Crystal  Symmetry  Functional  Result
BaIn11Mg  No. 12  r2SCAN  magnitude of the Mg quadrupole coupling constant 2.93 MHz; highest zero-field quadrupole resonance frequency of the Mg nuclei 0.858 MHz
In4PtSr  No. 51  r2SCAN  average net Bader charge per Sr atom 1.36 e; average net Bader charge per Pt atom -1.39 e; average net Bader charge per In atom 0.01 e
YNi2Sn  P63/mmc  r2SCAN  main component V_zz of the EFG tensor at Sn 16.5 ×10²¹ V/m²; Sn-site field-gradient asymmetry parameter 0.00
V2MnGe  Ama2  r2SCAN  avg. spin mag. moment per Mn (own + induced) 1.68 μB
BiIrO6Sr2  No. 148  r2SCAN  hull distance 52 meV per atom; cohesive energy 4.90 eV atom⁻¹; density ρ 7.81 g/cm^3; formation energy with SOC -1.858 eV atom⁻¹
BaCu2S3SeSi  No. 1  r2SCAN  bulk elastic modulus 41 GPa
BaHfO8V2  No. 164  r2SCAN  hole effective mass in the ab plane 1.6 m0
AcKS4Sn  No. 11  r²SCAN+rVV10  electron effective mass 0.76 m0
NaCeAuSe3  P21/m  r²SCAN+rVV10  DOS at E_F with SOC 0.61 per eV per atom
Mg2S3Y  No. 164  r2SCAN  ħω_p (intraband, unscreened) 3.42 eV; minimum principal-axis bare plasma energy ħω_p,min 1.19 eV; energy of the lowest plasmon mode 1.63 eV; interband transition threshold 1.80 eV; width of the transparent region above the plasmon frequency 0.17 eV; α_s (opaque sample) 66 %
Ni2RuS4  Imma  r2SCAN  atomic volume 15.5 Å³/atom
BaNi2Ge2  Pnma  r2SCAN  formation energy from the elements -0.53 eV atom⁻¹
AgGa3Sc2  No. 69  r2SCAN  avg. Bader vol. (Sc) 12.1 Å^3; avg. Bader vol. (Ag) 22.5 Å^3; avg. Bader vol. (Ga) 20.6 Å^3
BaLa2O5Sc  No. 71  r2SCAN  Drude plasma energy ħΩ_p 1.29 eV; rms band velocity at the Fermi level 2.48 ×10⁵ m/s; ρ_0 × λ 79.3 ×10⁻¹⁶ Ω m²; smallest intraband plasma frequency 1.04 eV; maximum plasma energy ħω_p 1.68 eV; figure of merit ρλ along the optimal transport axis 53.7 ×10⁻¹⁶ Ω m²
AsCrO3ScSr2  No. 129  r2SCAN  number of electrons in occupied 3d states per Sc atom 1.3; E_F-referenced center of mass of the occupied Sc 3d partial DOS -4.05 eV; number of electrons in occupied 3d states per Cr atom 5.0; E_F-referenced center of mass of the occupied Cr 3d partial DOS -1.85 eV; number of electrons in occupied 4s states per As atom 1.7; E_F-referenced center of mass of the occupied As 4s partial DOS -10.87 eV
Ca8PdAu5  I-4  r2SCAN  DOS at the Fermi level 0.58 per eV per atom
GeNORb  No. 29  r2SCAN  magnitude of the Ge quadrupole coupling constant 30.4 MHz; highest zero-field quadrupole resonance frequency of the Ge nuclei 5.00 MHz; main component V_zz of the EFG tensor at O 9.90 ×10²¹ V/m²; O-site field-gradient asymmetry parameter 0.14; magnitude of the O quadrupole coupling constant 6.13 MHz; highest zero-field quadrupole resonance frequency of the O nuclei 1.83 MHz
CuO2Rb  No. 63  r2SCAN  elastic constant C44 17.8 GPa; elastic constant C55 7.8 GPa; elastic constant C66 8.4 GPa
Sr2TaMoO6  I4/m  r2SCAN  Weiss constant θ -438 K
Ge2PdYZn  No. 119  r2SCAN  visible light transmission (VLT) through a 10 nm film 29 %; width of the photon-energy range with hyperbolic dispersion 0.05 eV; interband ε_2 averaged over 800–2500 nm 27
CoCrP  No. 62  r2SCAN  main component V_zz of the EFG tensor at Cr -2.16 ×10²¹ V/m²; Cr-site field-gradient asymmetry parameter 0.14; magnitude of the Cr quadrupole coupling constant 7.82 MHz; highest zero-field quadrupole resonance frequency of the Cr nuclei 3.92 MHz; main component V_zz of the EFG tensor at Co 2.45 ×10²¹ V/m²; Co-site field-gradient asymmetry parameter 0.62
AsBa4ClTe2  No. 10  r²SCAN+rVV10  electron effective mass 0.42 m0
InSn4  Immm  r2SCAN  In 5s partial density of states at the Fermi level per eV per In atom 0.12; In 5p partial density of states at the Fermi level per eV per In atom 0.25; Sn 5s partial density of states at the Fermi level per eV per Sn atom 0.075; Sn 5p partial density of states at the Fermi level per eV per Sn atom 0.36
BaSrAm2O6  P21/m  r2SCAN  density of states effective mass for electrons 4.1 m0; effective conduction band density of states (300 K) 2.1e+20 cm⁻³; energy of the next same-spin conduction band above the lowest conduction band 0.17 eV; hole effective mass m_h* 3.5 m0; hole DOS mass m_dh 5.8 m0; valence-band effective DOS at 300 K 3.5e+20 cm⁻³
GeLaRh  No. 14  r2SCAN  formation energy from the elements -0.98 eV atom⁻¹
C8H4N8Tl2  C2/c  HSE06  calculated minimum direct energy gap 3.92 eV; calculated E_gap with SO coupling 3.69 eV; calculated SOC-corrected minimum direct gap 3.90 eV
BaCr2NiO8  No. 148  r²SCAN+U shifted to the HSE06 gap  photon energy at which the direct absorption coefficient reaches 1 μm⁻¹ 3.75 eV; calculated optical absorption onset relative to E_g 0.06 eV; photon energy at which the direct absorption coefficient reaches 10 μm⁻¹ 3.81 eV; α_dir(589 nm) 0.00 per μm; limiting efficiency of a 0.5-micrometre-thick solar cell based on the direct absorption spectrum 0.4 %
AgCuK4Sb2  No. 12  HSE06  calculated band gap E_g 1.72 eV
AsClO2V  No. 11  r²SCAN+U  electron m* at 8° relative to the c axis 1.2 m0; conduction-band effective mass along b 1.5 m0; electron effective mass m* along a direction tilted 8° from the reciprocal axis a* 2.4 m0
Y3Sc  Imm2  r2SCAN  number of electrons in occupied 4d states per Y atom 2.1; E_F-referenced center of mass of the occupied Y 4d partial DOS -1.00 eV; number of electrons in occupied 3d states per Sc atom 1.7; E_F-referenced center of mass of the occupied Sc 3d partial DOS -0.81 eV
Ta6Fe5Co  Immm  r2SCAN  magnetization M 0.56 μB per atom
C11H9AuCl3N  No. 2  r²SCAN with spin–orbit coupling  energy separation of the spin-split valence bands 0.00 meV; valence-band spin-splitting coefficient α 0.00 eV Å; CB spin splitting 0.00 meV; spin-splitting coefficient α_CB 0.00 eV Å